Simulation summary

Compound & Space group & Case & Functional & Remark & Substitution energy [eV] \\
\hline
Pb2 S3 Se1 Sn2 & #6 & germanium at the tin position (Ge$_\text{Sn}$) (next to 4 S and 2 Se), on 1 of 8 sublattice sites & DFT-PBEsol & - & 0.49 \\
Mn1 N2 W1 & #194 & chromium at the tungsten position (Cr$_\text{W}$), on 1 of 8 sublattice sites & DFT-PBEsol & - & -0.25 \\
Cr3 Ni5 & #65 & copper at the nickel position (Cu$_\text{Ni}$) (site 1 of 3), on 1 of 20 sublattice sites & DFT-PBEsol & doubtful & 0.35 \\
MAX-phase Ti$_{2}$GaN & - & niobium at the gallium position (Nb$_\text{Ga}$), on 1 of 8 sublattice sites & DFT-r2SCAN & - & 1.30 \\
HfTi3N4 & I4/mmm & C substituting for N (next to 1 Hf and 5 Ti), 1 in 16 & DFT-PBEsol & - & 1.75 \\
Br5 In1 Sn2 & #69 & lead at the indium position (Pb$_\text{In}$), on 1 of 4 sublattice sites & SOGGA & doubtful: it includes the strain energy of another functional's geometry & 0.82 \\
MgAg2Zn & Fm-3m & Ca substituting for Mg, 1 in 8 & DFT (LDA) & doubtful: it includes the strain energy of another functional's geometry & 0.38 \\
As5 B1 Ga2 In2 & #119 & tellurium at the boron position (Te$_\text{B}$), on 1 of 5 sublattice sites & PET-MAD-S 1.6 (machine-learned potential) & - & -1.26 \\
Ba1 Li1 Sb1 & #194 & zinc at the lithium position (Zn$_\text{Li}$), on 1 of 8 sublattice sites & DFT-r2SCAN & - & 1.38 \\
gamma-YPS & - & indium at the silicon position (In$_\text{Si}$), on 1 of 8 sublattice sites & SevenNet-l3i5 (machine-learned potential) & - & 6.50 \\
Ta4InC2P & P-6m2 & Nb substituting for Ta (site 1 of 2), 1 in 16 & DFT-r2SCAN & - & -0.20 \\
WC-type NbN & P-6m2 & Ge substituting for Nb, 1 in 18 & PET-OMAD-S (machine-learned potential) & - & 4.01 \\
Rh5Pt7 & C2/m & Pd substituting for Pt (next to 6 Pt and 6 Rh), 1 in 21 & PET-MAD-S 1.6 (machine-learned potential) & - & 0.09 \\
CuZn2AlTe4 & I-42m & In substituting for Al, 1 in 5 & DFT (LDA) & doubtful: it includes the strain energy of another functional's geometry & 0.44 \\
Hf2ZrTiN4 & P3m1 & O substituting for N (next to 6 Hf), 1 in 16 & DFT-HSE06 & - & -1.49 \\
Ca1 F6 Ni1 & #148 & chlorine at the fluorine position (Cl$_\text{F}$), on 1 of 24 sublattice sites & DFT-HSE06 & - & 2.02 \\
As1 Hg1 Pd5 & #123 & copper at the palladium position (Cu$_\text{Pd}$) (12-fold site), on 1 of 20 sublattice sites & DFT-r2SCAN & - & 0.37 \\
Mg1 Ni2 O4 & #63 & cobalt at the nickel position (Co$_\text{Ni}$), on 1 of 12 sublattice sites & DFT-r2SCAN & - & -0.66 \\
Ge3 Ni1 Pd3 Pt2 & #6 & zinc at the platinum position (Zn$_\text{Pt}$) (4-fold site), on 1 of 8 sublattice sites & DFT-r2SCAN & - & 0.97 \\
HfSi2 & C2/c & Gd substituting for Hf, 1 in 10 & mBEEF & doubtful: it includes the strain energy of another functional's geometry & 0.53 \\
Ir1 Rh1 Y2 & #225 & platinum at the iridium position (Pt$_\text{Ir}$), on 1 of 8 sublattice sites & SevenNet-l3i5 (machine-learned potential) & - & -0.67 \\
perovskite strontium metagermanate & - & zirconium at the strontium position (Zr$_\text{Sr}$), on 1 of 8 sublattice sites & DFT-HSE06 & - & 2.15 \\
stannite copper cadmium germanium sulfide & - & boron at the germanium position (B$_\text{Ge}$), on 1 of 4 sublattice sites & DFT (LDA) & doubtful: it includes the strain energy of another functional's geometry & 0.16 \\
Ag2 S3 Se1 Sn1 Sr1 & #1 & vanadium at the tin position, on 1 of 4 sublattice sites & PET-OMat-S (machine-learned potential) & - & -0.65 \\